Within DFT (PBEsol), NiAlPSe (space group R3m) is found to have a volume of 19.2 Å³/atom.